Calculated properties

Formula & Symmetry & System & Theory & Volume [Å³ per atom] \\
\hline
CdSnAs0.2P1.8 & I-42d & random alloy & r2SCAN+rVV10 & 25.5 \\
(Al$_{0.979}$Dy$_{0.021}$)$_{2}$O$_{3}$ & R$\bar{3}$c, no. 167 & random solid solution & DFT (r2SCAN) & 8.6 \\